Calculated properties

Compound & Space group & System & Theory & Distance from the Cr atom to its nearest neighbour, S (charge 0) [Å] & Displacement of the Cr atom from the lattice site (charge 0) [Å] \\
\hline
triclinic ordered GeSe0.75S0.25 & P-1 & chromium-for-germanium substitution (CrGe), an ordered alloy, on the 2i site with 1 S + 2 Se neighbours at a mean 2.53 Å & DD-RSH-CAM & 2.46 & 0.62 \\